{"formula": "SrFe2OS2", "sg": "#59", "xc": "DFT-PBEsol", "remark": "not the ground state", "bulk modulus B [GPa]": 30}
{"formula": "CaLaPd5As2", "sg": "#123", "case": "neutral As-on-Pd antisite (12-fold site), 36-atom cell, from the pure elements", "xc": "MACE-MPA-0 (machine-learned potential)", "energy of formation [eV]": 0.65}
{"formula": "BiSbSe3", "sg": "#31", "xc": "DFT (LDA)", "remark": "doubtful: it includes the strain energy of another functional's geometry", "E_f [eV per atom]": -0.28}
{"formula": "BaAuIn2Si", "sg": "#107", "case": "neutral missing Ba atom, 25-atom cell", "xc": "DFT-PBEsol", "near-Fermi-level density of states (DOS, window half-width ≈ 0.4 eV) [states/eV per atom]": 0.395}
{"formula": "MnIrCoPb", "sg": "Imm2", "xc": "MACE-MPA-0 (machine-learned potential)", "G_H [GPa]": 38.01, "polycrystalline Young's modulus (Hill) [GPa]": 106.4, "C11 [GPa]": 195.7, "C12 [GPa]": 167.8, "C44 [GPa]": 72.38, "VRH Poisson's ratio": 0.400}
{"formula": "Ru3PtNi3Ge4", "sg": "P3m1", "xc": "SOGGA", "near-Fermi-level density of states (DOS, window half-width ≈ 0.4 eV) [states/eV per atom]": 0.738}
{"formula": "Ru2Al3", "sg": "#139", "case": "Ti at the Al position (next to 6 Al and 8 Ru), 1 in 15", "xc": "rev-vdW-DF2", "near-Fermi-level density of states (DOS, window half-width ≈ 0.4 eV) [states/eV per atom]": 0.330}
{"formula": "Ti3AlO", "sg": "#63", "xc": "N12", "near-Fermi-level density of states (DOS, window half-width ≈ 0.4 eV) [states/eV per atom]": 0.676}
{"formula": "(100) FrAgF5 surface", "sg": "#12", "case": "13.3 Å film", "xc": "HISS", "vacuum work function [eV]": 9.58}
{"formula": "Mg3Zr4", "sg": "#176", "xc": "SG4", "near-Fermi-level density of states (DOS, window half-width ≈ 0.4 eV) [states/eV per atom]": 0.879}
{"formula": "La2Au6Al", "sg": "#164", "xc": "DFT-PBEsol", "bulk modulus B [GPa]": 107}
{"formula": "CuZnAs", "sg": "#216", "case": "Ga at the Zn position, 1 in 8", "xc": "DFT (LDA)", "near-Fermi-level density of states (DOS, window half-width ≈ 0.4 eV) [states/eV per atom]": 0.260}
{"formula": "Al4N3P", "sg": "#6", "case": "O at the N position (site 2 of 3), 1 in 12", "xc": "DFT-PBEsol", "substitutional energy [eV]": -0.72}
{"formula": "WCo3", "case": "film with its surfaces parallel to the (100) planes, about 8 Å thick ({0001} on the underlying hexagonal axes)", "xc": "HISS", "magnetic moment per atom [μ_B/atom]": 1.06}
{"formula": "Pt8Sb", "sg": "#139", "case": "neutral missing Pt atom (next to 11 Pt and 1 Sb), 27-atom cell, Sb-rich", "xc": "PET-OMat-S (machine-learned potential)", "energy of formation [eV]": 0.73}
{"formula": "In2Al5Sb7", "sg": "I-4m2", "xc": "DFT-r2SCAN", "lattice constant a [angstrom]": 4.442, "c-axis length [angstrom]": 43.98}
{"formula": "KCuS", "sg": "#194", "case": "Ba at the K position, 1 in 8", "xc": "DD-RSH-CAM", "remark": "doubtful", "total magnetization of the cell [μ_B]": 0.250, "maximum site-projected spin moment [μ_B]": 0.019}
{"formula": "(10-10) Hf3Zr3GaBi2 surface", "sg": "#189", "case": "6.6 Å film", "xc": "DFT-HSE06", "near-Fermi-level density of states (DOS, window half-width ≈ 0.2 eV) [states/eV per atom]": 0.673}
{"formula": "Cu4TiTe4", "sg": "I-42m", "case": "neutral Ti vacancy, 36-atom cell", "xc": "DFT-r2SCAN", "remark": "doubtful: the moment doesn't fit the electron count, so bands are partly filled on this k-mesh", "total magnetization of the cell [μ_B]": 0.767, "maximum site-projected spin moment [μ_B]": 0.070}
{"formula": "ordered In0.5Ga0.5As", "sg": "#122", "xc": "PET-OMAD-S (machine-learned potential)", "atomic volume [A^3/atom]": 25.3}
{"formula": "In18Ga6SbSe23", "sg": "#157", "xc": "HSE06+D3(BJ)", "calculated largest E_g near the Fermi energy [eV]": 0.484, "calculated E_LUMO − E_HOMO [eV]": 0.034, "maximum site-projected spin moment [μ_B]": 0.227}
{"formula": "K2Li2ZrTe4", "sg": "C2", "case": "Y substituting for Zr, 1 in 4", "xc": "DD-RSH-CAM", "remark": "doubtful", "total magnetization of the cell [μ_B]": 1}
{"formula": "SrPbSe2", "sg": "R-3m", "case": "neutral O interstitial, 28-atom cell, from the pure elements", "xc": "DFT-HSE06", "remark": "doubtful: it includes the strain energy of another functional's geometry", "energy of formation [eV]": -0.81}
{"formula": "MoSi2-type Ti2Pd", "case": "Zr at the Ti position, 1 in 18", "xc": "SOGGA", "remark": "doubtful: it includes the strain energy of another functional's geometry", "substitutional energy [eV]": 0.21}